BAs (boron arsenide) (space group F-43m, no. 216), CTB on (111), rotational twin, under 2% in-plane biaxial compression; DFT-r2SCAN; expansion normal to the fault: 0.015 Å; step in an electron's potential energy across the fault (going towards the cation face): -0.019 eV
added Mg atom in a-Al3O3N, q = +2, E_F = E_g/2 above the VBM, average of the lowest-energy sites of all cells; HSE06 on r2SCAN geometries (remark: not checked against measurements; a learned potential made the glass; the glass settled further in some cells); solution energy (against a free Mg atom): -3.01 eV